formula  space group  case  theory  softest optical mode frequency at q = 0 (negative if unstable) [cm-1]
InAl5P6  C222, no. 21  -  hybrid DFT (HSE06)  95.42
MgCu2GeSe4  I-42m, no. 121  +1.5% uniaxial strain parallel to [001]  PET-OMat-S (machine-learned potential)  59.19